Within DFT (PBEsol), Mo₂N₃ in #8 is found to have a lowest Γ-point phonon frequency excluding acoustic modes (imaginary reported as negative) of 160.2 cm-1.

A neutral Ge vacancy in VWGeSi3 in Amm2 (36-atom cell, from the pure elements) was studied in rev-vdW-DF2 (remark: doubtful: it includes the strain energy of another functional's geometry), where its E_f equals 1.99 eV.

a MnRuCoGa(110) slab in #216 (d_slab = 8.2 Å) was studied in hybrid DFT (HSE06), where its magnetic moment equals 1.34 μB per atom.

A film, in (001) orientation, of Ti₂TaNb₈ (slab thickness of about 12 Å, indexed in the ordered cell, Nb atoms nearest the surface replaced with Zr) was studied in BEEF-vdW, where its electronic density of states near the Fermi level (within about 0.2 eV) equals 1.466 states/eV per atom.

Ta2RuPt in I4/mmm was studied in DFT (PBEsol), where its lowest Γ-point phonon frequency excluding acoustic modes (imaginary reported as negative) equals 111.6 cm-1.

A (001) film of WCr2 (about 13 Å thick, with Mn for the outermost Cr) was studied in DFT (r2SCAN), where its work function Φ equals 3.86 eV.

A sheet of Na2TcI6 in R-3 (1 layer) was studied in vdW-DF3-opt1, where its theoretical Eg equals 0.00 eV.

Within DFT (r2SCAN), a WPt₃Cu₂(101) slab in #123 (d_slab = 5.4 Å) is found to have an E_surf of 1.97 J m-2.

a Ti₃Ru₂Pt(110) slab in #123 (d_slab = 6.6 Å) was studied in DFT (PBEsol), where its electronic density of states near the Fermi level (within about 0.2 eV) equals 0.632 states/eV per atom.

Within DFT (r2SCAN), a Cu₂HgGeS₃Se(010) slab in #8 (d_slab = 3.9 Å) is found to have an ionization energy of 5.98 eV.

Within hybrid DFT (HSE06), a TaNbWRu(110) slab in #216 (d_slab = 6.7 Å) is found to have a theoretical Eg of 0.00 eV.

K2MgSnS4 in I-42m was studied in hybrid DFT (HSE06), where its direction-averaged hole mass mh (harmonic mean) equals 1.014 m_e.

Within hybrid DFT (HSE06), a Ti₃Pd₄In₂(101̄0) slab in #164 (d_slab = 3.8 Å) is found to have a work function Φ of 3.93 eV.

Sc6CrTe2 in P-62m was studied in DFT (r2SCAN), where its lattice constant a equals 7.652 Å and its c equals 3.943 Å.

Within DFT (r2SCAN), Al substituting for Ge (next to 1 Ge and 3 Sn) in Sn2Ge3C in Cm (1 in 18) is found to have a lattice constant a of 13.16 Å, a b of 3.903 Å, a c of 5.694 Å, a mean dopant-site bond length (CN = 4) of 2.582 Å and a per-atom volume change ΔV/V0 of 0.093 %.

Within r2SCAN+SOC, a cobalt dopant on a nickel site in NiSnSb in #31 (on 1 of 8 sublattice sites) is found to have an electronic density of states near the Fermi level (within about 0.4 eV) of 0.381 states/eV per atom.